Simulation summary

Crystal, Space group, System, Method, Summed spin population Σρ(Al) [electrons], Summed spin population Σρ(O) [electrons], Summed spin population Σρ(Pt) [electrons]
α-Al2O3, R-3c, "Pt on Al's site, charge +2, spin 1/2, about C1 symmetry", PBEsol on HSE06 geometries, 0.01, 0.68, 0.31